[RPBE//rev-vdW-DF2] H2 adsorbed on Mo(321) precovered with 2.4 (Cp) per nm², 1.67 nm² cell (remark: the same calculation in rev-vdW-DF2 missed its lab check on clean surfaces; the layer has a lower arrangement that the search missed): adsorption energy E_ads (negative = bound) = -0.20 eV
[RPBE//rev-vdW-DF2] Al(CH3)2Cl adsorbed on the I-precovered Al-terminated θ-CuAl2(001) surface (6.8 I atoms/nm²), surface cell area 1.46 nm² (remark: the same calculation in rev-vdW-DF2 missed its lab check on clean surfaces): adsorption energy E_ads (negative = bound) = 0.08 eV
[rev-vdW-DF2] O2 adsorbed on the Ir(111) surface with 1.2 preadsorbed Cp ligands per nm², surface cell area 1.61 nm² (remark: this method missed its lab check on clean surfaces): adsorption energy E_ads (negative = bound) = -1.61 eV
[rev-vdW-DF2] atomic Cl adsorbed on Ru/Si-terminated CsCl-type RuSi(110) precovered with 7.2 Cl per nm², surface cell area 0.97 nm² (remark: this method missed its lab check on clean surfaces): adsorption energy E_ads (negative = bound) = -2.68 eV, weakening of adsorption relative to the clean surface (positive if weaker) = 0.36 eV
[rev-vdW-DF2] TaCl5 adsorbed on the W(110)(2×1)-O surface with O in threefold hollows at 1/2 ML, molecularly adsorbed at 0.88 per nm² (remark: not checked against measurements; at best metastable, as a reacted form is lower in r2SCAN+rVV10): adsorption energy (negative if bound) = -1.42 eV
[r2SCAN+rVV10//rev-vdW-DF2] N2O adsorbed on Ru(0001) precovered with 5.9 Cl per nm², 1.02 nm² cell (remark: the same calculation in rev-vdW-DF2 missed its lab check on clean surfaces): adsorption energy E_ads (negative = bound) = -0.79 eV
[r2SCAN+rVV10//rev-vdW-DF2] adsorbed atomic I on Si-terminated tetragonal-phase WSi2(112) precovered with 14.5 × 10¹⁴ Si atoms/cm², surface cell area 1.24 nm² (remark: the same calculation in rev-vdW-DF2 missed its lab check on clean surfaces; the search may have missed a lower arrangement of the layer): adsorption energy E_ads (negative = bound) = -2.90 eV, weakening of adsorption relative to the clean surface (positive if weaker) = -0.06 eV
[r2SCAN+rVV10] aniline adsorbed on bare Ge(111), with adatoms and rest atoms (2×2), molecularly adsorbed at 0.60 per nm² (remark: this method missed its lab check; a bond of the surface opens): adsorption energy (negative if bound) = -0.86 eV